Computed values

Q: What does DFT-HSE06 give for Zn₂MgSeTe₂ (Imm2, #44)?
A: The calculated VBM–CBM gap is 2.5 eV.

Task: estimate the WC result for AlKS₂ (P4̄m2, #115).
Answer: formation energy from the elements -1.2 eV per atom